[r2SCAN] Sn₂La₅As (I4/mcm, No. 140): bulk modulus = 45 GPa